First-principles data

r2SCAN+rVV10 gives FrPbBiCl6 (P312) a distance to the next valence band of 0.14 eV. r2SCAN predicts that rhombohedral Sc3Hf4ZrN8 (#166) has a states at the Fermi level per eV per atom of its element (Sc 3d) of 0.31, a states at the Fermi level per eV per atom of its element (Hf 5d) of 0.37, a states at the Fermi level per eV per atom of its element (Zr 4d) of 0.57 and a states at the Fermi level per eV per atom of its element (N 2p) of 0.083. r2SCAN+rVV10 gives rhombohedral Cs3Ac3PuS8 (#166) a mean electron effective mass of 20.00 electron masses. r2SCAN+rVV10 gives orthorhombic Au2BiSb (#59) an electrons per atom (filled shells, Sb 5s) of 1.9, a band centre from the Fermi level (filled shells, Sb 5s) of -9.44 eV, an electrons per atom (filled shells, Sb 5p) of 3.4 and a band centre from the Fermi level (filled shells, Sb 5p) of -3.65 eV. r2SCAN predicts that Ni12Zn3Ga (P4/mmm) has a net magnetic moment of 0.3 μB per atom. r2SCAN+rVV10 shifted to the HSE06 gap gives rhombohedral Ge2SeI2 (#166) a calculated onset above band gap of 0.29 eV, an onset of direct absorption at 10 per μm of 2.06 eV, a direct absorption at 589 nm of 14 per μm and an efficiency of an ideal solar cell 0.5 μm thick by direct absorption of 24.7 %. r2SCAN+rVV10 gives C14H18Br2N2 (P1) a mean electron effective mass of 3.10 electron masses. r2SCAN gives cubic Mg2C (dimagnesium carbide) (#225) an elastic constant (C11) of 300 GPa, an elastic constant (C12) of -2.5 GPa and an elastic constant (C44) of 61.0 GPa. r2SCAN gives tetragonal Y5ZrZn4 (#123) a net magnetic moment of 0.0 μB per atom. r2SCAN+rVV10 gives orthorhombic Ca3Al2Sb4 (#58) an elastic constant (C11) of 59.2 GPa, an elastic constant (C12) of 21.6 GPa, an elastic constant (C13) of 26.7 GPa, an elastic constant (C22) of 88.0 GPa, an elastic constant (C23) of 33.4 GPa and an elastic constant (C33) of 95.7 GPa. r2SCAN predicts that cubic MgCuAg2 (#225) has a mean Bader basin volume (Mg) of 5.7 Å³, a mean Bader basin volume (Cu) of 14.7 Å³ and a mean Bader basin volume (Ag) of 21.6 Å³. r2SCAN gives Sc3FeGa3Sn2 (P-62m) an elastic constant (C11) of 129 GPa, an elastic constant (C12) of 55.8 GPa, an elastic constant (C13) of 47.4 GPa, an elastic constant (C33) of 165 GPa and an elastic constant (C44) of 63.7 GPa. r2SCAN predicts that tetragonal K2CaThF8 (#119) has a quadrupole coupling size (Th) of 274 MHz, a highest NQR line (Th) of 82.2 MHz, a field gradient Vzz (F) of 2.97 ×10²¹ V/m² and a field gradient's asymmetry (F) of 0.17. r2SCAN predicts that Ti2VIr2CuAl2 (P-4m2) has a mean Bader charge (Ti) of 1.41 e, a mean Bader charge (V) of 0.57 e, a mean Bader charge (Ir) of -3.19 e, a mean Bader charge (Cu) of -0.51 e and a mean Bader charge (Al) of 1.75 e. r2SCAN gives triclinic Hf2ON2 (#1) a formation energy of -2.5 eV per atom. r2SCAN predicts that tetragonal AuGaS2 (#122) has a distance to the next valence band of 0.23 eV.